DFT results

tetragonal TiPt<sub>2</sub>Cu [P4/mmm] by optB88-vdW -> density of states within about 0.2 eV of the Fermi level 0.394 states/eV per atom, mean Fermi velocity 4.936 10⁵ m/s
monoclinic Mg<sub>3</sub>Pt<sub>7</sub> [C2/m] by r²SCAN+D3(BJ) -> density of states within about 0.2 eV of the Fermi level 0.595 states/eV per atom